Simulation summary

HSE06 on r2SCAN+rVV10 geometries predicts that polar o-ZrO2 with 6.25% of the cations replaced by Sc and 1.56% of the O sites left vacant as compensation ((111) thin film, -2% epitaxial strain, one Zr30Sc2O63 SQS supercell, lowest unconstrained path found for ferroelectric switching of 32 f.u.) has a calculated band gap (at the transition state) of 5.30 eV.